Calculated properties

Fe₅Al₂ (R3̄m, No. 166) by DFT (LDA) (remark: doubtful: it includes the strain energy of another functional's geometry) -> ΔH_f -0.2 eV atom⁻¹
MgNi₄O₈ (R3̄m, No. 166) by DFT (r2SCAN) -> largest single-site spin moment (m_max) 1.677 Bohr magnetons
MoPd₆Al (P4/mmm, No. 123), substitutional W impurity at the Mo site, 1 out of 4 by DFT (r2SCAN) -> density of states within about 0.4 eV of the Fermi energy 0.499 states/eV per atom, near-E_F spin polarization 37.23 %, net μ_spin per cell 4.572 Bohr magnetons, largest single-site spin moment (m_max) 1.268 Bohr magnetons
GeCu2O4 (C2/c), Fe substituting for Cu, 1 in 8 by PBEsol+SOC (remark: doubtful: the moment doesn't fit the electron count, so bands are partly filled on this k-mesh) -> net μ_spin per cell 3.816 Bohr magnetons, largest single-site spin moment (m_max) 3.806 Bohr magnetons, largest magnitude of the atomic orbital moment μ_L 0.059 Bohr magnetons